DFT results

Q: What does r2SCAN meta-GGA give for In3Al2AsSb4 [I-4m2]?
A: The volume per atom is 31.3 Å^3/atom.